Computed values

Within HSE06 ΔSCF on r²SCAN+rVV10 geometries, an N atom (in C10H26HfN3; bonded to 2 C and Hf; one of 2 alike) of the adsorbed product of the step O-Hf(NEt2)3* → O-Hf(NHEt)(NEt2)2* + CH2=CH2 (earlier: Hf(NEt2)4 binds at O-H and loses NEt2 as HNEt2) on α-cristobalite SiO2(101) with 4.9 single silanols per nm² (coverage 0.61 per nm²) (remark: not checked against measurements; the product may have lower forms) is found to have a core-level N 1s binding-energy shift (relative to N bonded to 2 C and Hf in gaseous Hf(NEt2)4) of 0.18 eV.
An N atom (in C6H18HfN3; bonded to 2 C and Hf, and to Ru of the surface; one of 2 alike) of the adsorbed product of the step Hf(NMe2)4 → Hf(NMe2)3* + NMe2* on adsorbate-free Ru (0001) facet (adsorbate coverage of 0.99 per nm²) was studied in RPBE ΔSCF on r²SCAN+rVV10 geometries (remark: not checked against measurements; the product may have lower forms), where its BE(N 1s) + Φ(adsorbate-free surface) − BE(N 1s, N bonded to 2 C and Hf in Hf(NMe2)4 gas) equals 0.58 eV.
Within HSE06 ΔSCF on r²SCAN geometries, the complex formed by C substituting for Si and P substituting for Si in β-Si3N4 in P6_3/m, No. 176 (charge -1, atom: N with 1 P at 1.54 Å and 1 Si at 1.66 Å, 1.5 Å from the defect) (remark: such values missed their lab check) is found to have a N 1s core-level shift relative to the same site in the perfect crystal of -1.75 eV and a N 1s BE shift referenced to the mean over N sites in the pristine host of -1.65 eV.
An N atom (in C8H25HfN4; bonded to H, 2 C and Hf; donating an H bond to O) of reacted Hf(NMe2)4 (turned into C8H25HfN4 (with H from the slab, on Hf and O)) on hydroxyl-covered monoclinic HfO2(001) with a bridging OH density of 7.6 × 10¹⁴ cm⁻² (adsorbate coverage of 0.95 per nm²) was studied in PBEsol ΔSCF on r²SCAN+rVV10 geometries (remark: not checked against measurements; other products may be lower), where its N 1s XPS chemical shift vs. N bonded to 2 C and one Hf in gaseous tetrakis(dimethylamido)hafnium equals 1.58 eV.
Within r²SCAN ΔSCF on r²SCAN+rVV10 geometries, an N atom (bonded to N and C, and to 2 Mo of the surface) of intact adsorbed benzotriazole on Mo(110) surface with a 1/2 ML (2×1) oxygen overlayer in threefold sites (adsorbate coverage of 0.89 per nm²) (remark: not checked against measurements) is found to have a core-level N 1s binding-energy shift (relative to N bonded to N and C in gaseous benzotriazole, after adding the adsorbate-free surface's work function) of -0.46 eV, an initial-state part of the N 1s shift (relative to N bonded to N and C in gaseous benzotriazole, after adding the adsorbate-free surface's work function) of 2.89 eV and a final-state (screening) part of the N 1s shift (relative to N bonded to N and C in gaseous benzotriazole, after adding the adsorbate-free surface's work function) of -3.35 eV.
Within r²SCAN ΔSCF, Ge substituting for Ga in α-GaN (charge +1, atom: N with 1 Ge at 1.88 Å and 3 Ga at 1.99 to 2.00 Å, 1.9 Å from the defect) (remark: such values missed their lab check) is found to have a ΔEB(N 1s) relative to the perfect crystal of 0.94 eV, a N 1s BE shift due to initial-state effects, relative to the perfect lattice of 0.97 eV and a final-state term of the N 1s CLS (referenced to the defect-free bulk) of -0.03 eV.